First-principles data

anisotropic Eliashberg theory in r2SCAN run on ScZr2N3 (I4/mmm) finished: Tc within anisotropic Migdal-Eliashberg theory at the r2SCAN level = 4.9 K
anisotropic Eliashberg theory in r2SCAN run on Lu3Pt4 (R-3, #148) finished: Tc within anisotropic Migdal-Eliashberg theory at the r2SCAN level = 0.0 K
anisotropic Eliashberg theory in r2SCAN run on HfTaC2 (R-3m, #166) finished: Tc within anisotropic Migdal-Eliashberg theory at the r2SCAN level = 3.8 K
anisotropic Eliashberg theory in r2SCAN run on Nb2BN (Cmcm, #63) finished: Tc within anisotropic Migdal-Eliashberg theory at the r2SCAN level = 10.9 K
anisotropic Eliashberg theory in r2SCAN run on La2PtGe (P2_1/m, #11) finished: Tc within anisotropic Migdal-Eliashberg theory at the r2SCAN level = 0.0 K
anisotropic Eliashberg theory in r2SCAN run on Sc12Ni5In (Immm, #71) finished: Tc within anisotropic Migdal-Eliashberg theory at the r2SCAN level = 3.1 K
anisotropic Eliashberg theory in r2SCAN run on CsPb12 (I4/mmm, #139) finished: Tc within anisotropic Migdal-Eliashberg theory at the r2SCAN level = 5.2 K
anisotropic Eliashberg theory in r2SCAN run on CuIn2Se4 (Fd-3m, #227) finished: Tc within anisotropic Migdal-Eliashberg theory at the r2SCAN level = 0.0 K
anisotropic Eliashberg theory in r2SCAN run on Ti4SiN2 (Cmcm, #63) finished: Tc within anisotropic Migdal-Eliashberg theory at the r2SCAN level = 0.7 K
anisotropic Eliashberg theory in r2SCAN run on TmHg5 (Cmmm) finished: Tc within anisotropic Migdal-Eliashberg theory at the r2SCAN level = 2.5 K
anisotropic Eliashberg theory in r2SCAN run on KAgCd (Imma) finished: Tc within anisotropic Migdal-Eliashberg theory at the r2SCAN level = 0.0 K
anisotropic Eliashberg theory in r2SCAN run on CaAgIn4 (Cmcm, #63) finished: Tc within anisotropic Migdal-Eliashberg theory at the r2SCAN level = 0.5 K
anisotropic Eliashberg theory in r2SCAN run on Zr3TaC2N2 (R-3m, #166) finished: Tc within anisotropic Migdal-Eliashberg theory at the r2SCAN level = 8.8 K
anisotropic Eliashberg theory in r2SCAN run on ScMo2 (Fd-3m) finished: Tc within anisotropic Migdal-Eliashberg theory at the r2SCAN level = 3.0 K
anisotropic Eliashberg theory in r2SCAN run on Ni3Sn4 (C2/m, #12) finished: Tc within anisotropic Migdal-Eliashberg theory at the r2SCAN level = 0.0 K
anisotropic Eliashberg theory in r2SCAN run on Tm2Ni2Sn (P4/mbm) finished: Tc within anisotropic Migdal-Eliashberg theory at the r2SCAN level = 0.2 K
anisotropic Eliashberg theory in r2SCAN run on La6TcCo (P-31m, #162) finished: Tc within anisotropic Migdal-Eliashberg theory at the r2SCAN level = 3.2 K
anisotropic Eliashberg theory in r2SCAN run on half-Heusler MgPdSb finished: Tc within anisotropic Migdal-Eliashberg theory at the r2SCAN level = 0.0 K
anisotropic Eliashberg theory in r2SCAN run on NbPt6Ga (P4/mmm, #123) finished: Tc within anisotropic Migdal-Eliashberg theory at the r2SCAN level = 0.0 K
anisotropic Eliashberg theory in r2SCAN run on Ti4GeSi7 (I2_12_12_1, #24) finished: Tc within anisotropic Migdal-Eliashberg theory at the r2SCAN level = 0.0 K
anisotropic Eliashberg theory in r2SCAN run on La2Pt (R-3m, #166) finished: Tc within anisotropic Migdal-Eliashberg theory at the r2SCAN level = 2.2 K
anisotropic Eliashberg theory in r2SCAN run on Zr4Zn2O (C2/m) finished: Tc within anisotropic Migdal-Eliashberg theory at the r2SCAN level = 6.8 K
anisotropic Eliashberg theory in r2SCAN run on LiAu3Cd (C2/c, #15) finished: Tc within anisotropic Migdal-Eliashberg theory at the r2SCAN level = 0.0 K
anisotropic Eliashberg theory in r2SCAN run on TiAlGe (I41/amd) finished: Tc within anisotropic Migdal-Eliashberg theory at the r2SCAN level = 0.0 K